Simulation summary

Compound	Symmetry	Case	Theory	Surface formation energy [J m⁻²]
Cu3Au-type Pt$_3$Zr	-	(111) slab, Pt3Zr termination above Pt3Zr	DFT (r2SCAN)	1.84
FeIn3Ti2O10	P21	(100) surface, ending in O over O and 2 O	r2SCAN+U	1.14
PbSr$_2$O$_4$	Pbam	(010) slab, O termination above Sr	DFT (r2SCAN)	1.22
PtSrGe	P2$_1$3	(110) slab, Sr termination above PtSrGe	DFT (r2SCAN)	0.97
RhB	P63/mmc	(0001) surface, ending in half a plane of B over Rh	DFT (r2SCAN)	2.34
tetragonal double perovskite GaSr$_2$SbO$_6$	-	(101) slab, a half layer of Ga termination above O	DFT (r2SCAN)	1.51
PtPd$_2$Co	P4mm	(100) slab, a half layer of CoPd termination above PdPt	DFT (r2SCAN)	1.90
Bi$_2$CaO$_6$	P$\bar{3}$1m	(0001) slab, a half layer of Ca termination above 3 O	DFT (r2SCAN)	0.72
rhombohedral CsGeBr3	R3m	(11-20) surface, ending in Br over CsGeBr	r2SCAN+rVV10	0.18
CuLaCaSe$_2$S	Cmcm	(010) slab, Ca termination above 2 Se	DFT (r2SCAN)	0.49
RuLaSi$_2$	P2$_1$/m	(10$\bar{1}$) slab, La termination above Ru	DFT (r2SCAN)	1.62
SnCrO$_4$	Cmmm	(010) slab, O termination above CrSnO$_2$	DFT (r2SCAN)	0.90
Y$_3$SeO$_7$	C222$_1$	(101) slab, Y (out of Y$_2$Se) termination above YSe (out of Y$_2$Se), Y, O, O and O	DFT (r2SCAN)	1.33
Al$_2$Ga$_9$Y$_3$	Immm	(001) slab, Y termination above 2 Ga	DFT (r2SCAN)	0.75
Ir$_3$Si$_7$	Im$\bar{3}$m	(111) slab, a half layer of Si termination above Ir$_3$Si$_3$	DFT (r2SCAN)	1.44
ZrMo2O8	Pmn21	(010) surface, ending in half a plane of O over O, Mo, 2 O, Zr, half a plane of O and O	DFT (r2SCAN)	0.56
CdSb-type ZnSb	-	(100) slab, Sb termination above Zn	DFT (r2SCAN)	0.43
Co$_2$Fe$_2$Ge	R$\bar{3}$m	(01$\bar{1}$5) slab, Co2Fe2Ge termination above Co2Fe2Ge	DFT (r2SCAN)	1.98
Ca2B2O5	P21/c	(10-3) surface, ending in O (out of CaBO4) over CaBO, CaBO3 (out of CaBO4) and CaBO4	DFT (r2SCAN)	0.61
K3Na(SO4)2	P-3m1	(11-20) surface, ending in 2 O over K3NaS2O4	DFT (r2SCAN)	0.38
TaIr	Pmma	(001) surface, ending in Ta over 2 Ir	DFT (r2SCAN)	2.58
La2MgPtO6	P21/c	(111) surface, ending in O over 3 O	DFT (r2SCAN)	1.59
InCa$_3$P$_3$	Pnma	(100) slab, a half layer of P termination above Ca, Ca, P, Ca, InP, InP, Ca, P, Ca, Ca and 2 P	DFT (r2SCAN)	0.61
Na2Mn(NH2)4	P21/c	(010) surface, ending in half a plane of H over H, H, N, H, N, Na, H, Mn, N, NaH, H, N, H, H, N, H, NaH, N, Mn, H, Na, N, H, N, H, H, 2 H and H	DFT (r2SCAN)	0.14